First-principles data

optB86b-vdW run on NaLi6Sc (R-3m) finished: DOS within ~0.4 eV of E_F = 0.832 states/eV per atom
DFT-PBE run on hexagonal TaC (P6₃mc), neutral Ta vacancy (site 1 of 2), 32-atom simulation cell finished: DOS within ~0.4 eV of E_F = 0.388 states/eV per atom
DFT-r2SCAN run on orthorhombic TiHfN (Cmmm), substitutional Pb on the Hf site, dopant: Pb, 25% finished: DOS within ~0.4 eV of E_F = 0.494 states/eV per atom
DFT-PBEsol run on tetragonal ZrZn₄P₂As₂ (P4/mmm) finished: DOS within ~0.4 eV of E_F = 0.177 states/eV per atom, modulus of rigidity (Hill average) = 36.59 GPa, isotropic Young's modulus in the Voigt–Reuss–Hill (VRH) scheme = 96.00 GPa, single-crystal elastic constant C11 = 143.3 GPa, single-crystal elastic constant C12 = 49.76 GPa, single-crystal elastic constant C13 = 52.18 GPa
DFT-r2SCAN run on orthorhombic NiCoIrSi₆ (Imm2), neutral Si vacancy (next to 1 Co, 1 Ir, 2 Ni and 6 Si), 36-atom simulation cell finished: DOS within ~0.4 eV of E_F = 0.289 states/eV per atom
DFT (LDA) run on monoclinic Mo₃WTe₈ (Pm) finished: DOS within ~0.4 eV of E_F = 0.356 states/eV per atom
DFT-PBEsol run on hexagonal Mo₃Nb₂HfN₆ (P6̄2m) finished: DOS within ~0.4 eV of E_F = 0.350 states/eV per atom, modulus of rigidity (Hill average) = 199.6 GPa, isotropic Young's modulus in the Voigt–Reuss–Hill (VRH) scheme = 501.5 GPa, largest normal-mode wavenumber at the simulation cell's Brillouin-zone center = 599.1 cm-1, E_mix (ref. NbMoN₂ and HfMoN₂, both P6̄m2) = -8.751 meV atom⁻¹, ν_VRH = 0.256
DFT-PBE run on rhombohedral AlRu (R3̄m), neutral Ru on the Al site, (111)-oriented, in-plane biaxial strain of -1.5%, supercell size 32 atoms finished: DOS within ~0.4 eV of E_F = 0.792 states/eV per atom
DFT (LDA) run on HfNb2VC4 (R3m) finished: DOS within ~0.4 eV of E_F = 0.397 states/eV per atom
DFT (LDA) run on VWN2 (P-6m2), Co substituting for V (site 1 of 2), 11.1% Co finished: DOS within ~0.4 eV of E_F = 0.451 states/eV per atom, spin polarization near the Fermi level = -6.09 %, net magnetic moment of the simulation cell (spin only) = 1.725 μB, largest atomic spin magnetic moment = 1.211 μB
DFT-PBEsol run on trigonal GeSi₄C (P3m1) finished: DOS within ~0.4 eV of E_F = 0.088 states/eV per atom
DFT-PBE run on monoclinic Si₆CGe₅ (Cm), substitutional Al on the Si site (site 3 of 6), on 1 of 18 sublattice sites finished: DOS within ~0.4 eV of E_F = 0.108 states/eV per atom
DFT-PBEsol run on triclinic GaIn₃Te₄ (P1̄), substitutional Zn on the In site (site 1 of 2), on 1 of 12 sublattice sites finished: DOS within ~0.4 eV of E_F = 0.383 states/eV per atom
DFT (LDA) run on trigonal WNbS₃Te (P3m1) (remark: doubtful) finished: DOS within ~0.4 eV of E_F = 0.483 states/eV per atom
DFT-PBEsol run on trigonal NbTi₂HfN₄ (P3m1) finished: DOS within ~0.4 eV of E_F = 0.398 states/eV per atom
DFT-PBEsol run on orthorhombic RuWP₂ (Pmn2₁), substitutional Zr on the W site, dopant: Zr, 12.5% finished: DOS within ~0.4 eV of E_F = 0.625 states/eV per atom